Simulation summary

We ran DFT-HSE06 on the (010) surface of Sr2ZnNAs [P21/m] (8.0 Å film) and found that its surface energy per unit area is 0.98 J/m².
When the (10-10) surface of BaCa3Pd [P63/mmc] (21.1 Å film) is calculated with DFT-r2SCAN, the surface energy per unit area is 0.39 J/m².
We ran DFT-PBEsol on the (112̄0) face of hexagonal La₂RbCsO₄ [P6̄m2, No. 187] (5.6 Å film) and found that its surface energy per unit area is 0.73 J/m².
We ran DFT-r2SCAN on the (112̄0) face of rhombohedral GaRhCaSr [R3m, No. 160] (8.5 Å film) and found that its surface energy per unit area is 0.75 J/m².
We ran HISS on the (10-10) surface of La2Fe3 [P-3m1] (3.5 Å film) (remark: doubtful: it includes the strain energy of another functional's geometry) and found that its surface energy per unit area is 0.99 J/m².
When the (100) face of tetragonal FeMnBaAs₂ [I4̄m2, No. 119] (5.9 Å film) is calculated with PET-OMat-S (machine-learned potential), the surface energy per unit area is 0.86 J/m².
When the (100) face of tetragonal GaIn₂Mg₅ [I4/mmm, No. 139] (8.9 Å film) is calculated with DFT-HSE06 (remark: doubtful: it includes the strain energy of another functional's geometry), the surface energy per unit area is 0.63 J/m².
When the (112̄0) face of rhombohedral NiTaSi [R3̄m, No. 166] (7.7 Å film) is calculated with HSE12s (remark: doubtful: it includes the strain energy of another functional's geometry), the surface energy per unit area is 2.25 J/m².
When the (100) surface of TiCuGeSi [P4/nmm] (7.2 Å film) is calculated with CHGNet 0.3.0 (machine-learned potential), the surface energy per unit area is 1.02 J/m².
When the (101̄0) face of rhombohedral GaY₂Te [R3̄m, No. 166] (9.3 Å film) is calculated with DFT-PBEsol, the surface energy per unit area is 1.13 J/m².
We ran SevenNet-0 (machine-learned potential) on the (0001) surface of Ni3Fe [P63/mmc] (4.0 Å film) and found that its surface energy per unit area is 1.86 J/m².
We ran r²SCAN+SOC on the (112̄0) face of trigonal Cu₂Pt [P3̄m1, No. 164] (6.7 Å film) (remark: doubtful: it includes the strain energy of another functional's geometry) and found that its surface energy per unit area is 1.95 J/m².
We ran DFT-r2SCAN on the (110) face of triclinic ThCs₂H₂S₄ [P1̄, No. 2] (9.8 Å film) and found that its surface energy per unit area is 0.35 J/m².
When the (100) face of orthorhombic Ti₂HfSiO₈ [Cmm2, No. 35] (9.6 Å film) is calculated with MACE-MPA-0 (machine-learned potential), the surface energy per unit area is 0.60 J/m².
We ran PET-MAD-S 1.6 (machine-learned potential) on the (001) face of monoclinic Cu₂Au₃ [C2/m, No. 12] (4.5 Å film) and found that its surface energy per unit area is 1.27 J/m². In experiments on Cu0.4Au0.6 (alloy), the mean surface energy is 0.91 J/m² (1123 K).
We ran SevenNet-0 (machine-learned potential) on the (010) face of orthorhombic InWO₄ [Cmmm, No. 65] (10.5 Å film) and found that its surface energy per unit area is 0.45 J/m².
We ran MS-PBEl on the (111) face of cubic protactinium dioxide [Fm3̄m, No. 225] (12.5 Å film) (remark: doubtful: it includes the strain energy of another functional's geometry) and found that its surface energy per unit area is 0.88 J/m².
We ran DFT-PBEsol on the (010) face of orthorhombic Al₃GaBAs₅ [Imm2, No. 44] (7.7 Å film) and found that its surface energy per unit area is 0.74 J/m².
We ran BEEF-vdW on the (100) face of tetragonal AgBaSF [P4/nmm, No. 129] (8.4 Å film) (remark: doubtful: it includes the strain energy of another functional's geometry) and found that its surface energy per unit area is 0.63 J/m².
We ran DFT-PBEsol on the (110) face of tetragonal In₅Y₄Ba [P4/mmm, No. 123] (8.0 Å film) and found that its surface energy per unit area is 0.89 J/m².
When the (101̄0) face of hexagonal Al₃CuIr₂Hf₃ [P6̄2m, No. 189] (6.2 Å film) is calculated with DFT (LDA) (remark: doubtful: it includes the strain energy of another functional's geometry), the surface energy per unit area is 2.65 J/m².
When the (112̄0) face of rhombohedral CuNi₂Ru [R3m, No. 160] (6.4 Å film) is calculated with BLYP (remark: doubtful: it includes the strain energy of another functional's geometry), the surface energy per unit area is 1.71 J/m².
We ran DFT-r2SCAN on the (110) surface of Ag3Cu2 [I4/mmm] (4.0 Å film) and found that its surface energy per unit area is 1.20 J/m².
When the (112̄0) face of trigonal GePbC [P3̄m1, No. 164] (7.7 Å film) is calculated with DFT (LDA) (remark: doubtful: it includes the strain energy of another functional's geometry), the surface energy per unit area is 1.02 J/m².